La3Ni2Ga3 [Cmcm] by r2SCAN -> formation enthalpy -0.57 eV/atom